Calculated properties

| Crystal | Space group | Method | Cell volume per atom [Å^3/atom] |
|---|---|---|---|
| Cr4AgZnSe8 | F-43m | PET-OMat-S (machine-learned potential) | 22 |